First-principles data

r²SCAN+rVV10 predicts that the band of the Si-O stretch of OH bonded to Hf and Si (one mode per cell) at the reacting site after the step O-SiMe3* + HfCl4 → O-HfCl3* + SiMe3Cl (earlier: SiMe3(NMe2) binds at O-H and loses NMe2 as HNMe2) on Q³ α-cristobalite SiO₂(101) surface (4.9 SiOH nm⁻²) (supercell cross-section 1.6 nm²) (remark: not checked against measurements; the product may have lower forms; less sure, as it couples to atoms that were held) has an infrared intensity (per cell, field normal to the surface) of 30 km/mol.